SrCd2Ga2 in I4/mmm, No. 139, geometry optimized at the r²SCAN level
functional: LAK
ballistic conductance per unit area across the (001) plane: 0.583 ×10¹⁵ S/m²
ballistic conductance per unit area across the (100) plane: 0.450 ×10¹⁵ S/m²
ballistic conductance per unit area across the (110) plane: 0.455 ×10¹⁵ S/m²
ballistic conductance per unit area across the (101) plane: 0.480 ×10¹⁵ S/m²
ballistic conductance per unit area across the (111) plane: 0.467 ×10¹⁵ S/m²

Si in Fd-3m, ordered alloy with Se on 1 of 16 Si sites, neutral Si15Se cell of symmetry F-43m, in tension along [111], other stresses relaxed
functional: r2SCAN
remark: not checked against measurements; the structure may change to another form before the highest stress; earlier instabilities weren't tested
theoretical tensile strength, taken at the first true-stress peak: 16.6 GPa
engineering strain corresponding to the ideal tensile strength: 17.5 %
ideal tensile strength change (σ_alloy − σ_host)/σ_host: -22.5 %

CH3C* + O* → CH2C* + OH* step on the (111) surface of Pt
functional: optB88-vdW//rev-vdW-DF2
remark: not checked against measurements
reaction energy with each species adsorbed separately: 0.43 eV

Si0.5Ge0.5(100)-(2×1), one H per dimer atom, with 1.6 H per nm² then replaced by F, 1.23 nm² slab cell
functional: r²SCAN+rVV10
remark: one random arrangement of the alloy; this method missed its lab check on level shifts
ΔV_vac relative to the unmodified surface, referenced to the bulk-like potential in the slab interior: 0.35 eV

dissociative attachment process e + LaOF → F + LaO⁻ in the gas phase
functional: B2GP-PLYP-D3(BJ)//ωB97X-D3(BJ)
remark: not checked against measurements
0 K thermochemical threshold energy: 5.09 eV

β-Si3N4 in P63/m, O on N's site next to interstitial O, charge -3, on the N site with 3 Si at 1.73 to 1.74 Å, atom: O with 2 Si at 1.73 to 1.76 Å, part of the defect
functional: r²SCAN ΔSCF
remark: such values missed their lab check
O 1s core-level binding energy shift relative to substitutional O on the N site in charge state +1: -6.53 eV
initial-state component of the O 1s XPS chemical shift, referenced to oxygen substituting for nitrogen in the +1 charge state: -6.37 eV
final-state relaxation contribution to the O 1s BE shift (reference: O on the N sublattice at charge +1): -0.16 eV

MoBe12 in I4/mmm, No. 139
functional: r2SCAN
a-axis lattice constant: 7.210 Å
c: 4.196 Å
experiment: a = 7.286, c = 4.243 Å (tetragonal)

the first transition state in the aqueous cleavage of the Si-N bond of Si(OH)3-NH2 (a cluster model of silicon nitride) by HF with acetic acid, 3 further explicit waters, etchant at 1 mol/L, its parts already together, associative path; at this point: Si-F forms
functional: ωB97M-V/SMD//B3LYP-D4
WBI(Si–N_leaving): 0.55
IAO net charge q(Si) of the central atom: 1.91 e
IAO charge on the leaving N: -0.80 e
Wiberg bond index of the forming Si–F bond: 0.12